rev-vdW-DF2 predicts that H/IrAl(110) (Al/Ir termination, Cl precoverage 7.8 nm⁻²) (cell cross-section 1.02 nm^2) has a smallest bond length between H of the adsorbate and Ir of the surface of 1.63 Å.